Q: What does HISS give for V2RhC (space group R-3m)?
A: The computed energy band gap is 0.0 eV.

Task: estimate the rev-vdW-DF2 result for FePdZr4 (space group P4/mmm, No. 123).
Answer: computed energy band gap 0.0 eV